Calculated properties

With LAK ΔSCF on r2SCAN geometries, we obtain for an O atom (neighbours Ga at 1.83 Å (which has 4 O), Ga at 1.84 Å (4 O), Zn at 1.99 Å (4 O)) in amorphous InGaZnO4 of low density (4.75 g/cm³) (defect-free, quenched sample 1) (remark: not checked against measurements; a learned potential made the glass) a core-electron binding energy shift ΔCEBE of O 1s from the O mean in the defect-free film of 0.54 eV.

With HSE06-D3(BJ)//r2SCAN+rVV10, we obtain for the reaction Ru(acac)2(CO)2 → Ru(acac)2(CO)* + CO (Ru(acac)2(CO)2 = bis(acetylacetonato)dicarbonylruthenium) on methylated amorphous SiO$_{2}$ with 2.8 Si-CH$_{3}$/nm² and 1.4 OH/nm² (model of SiOCH) (1.45 nm² cell) (remark: not checked against measurements; one patch of a glass that a learned potential made; the slab may have a lower form) a final-state energy with products adsorbed, relative to reactants at infinite separation of 0.20 eV, a reaction energy to the fully separated products, referenced to the separated reactants of 0.45 eV and a reaction energy for desorption of the gaseous product of 0.25 eV.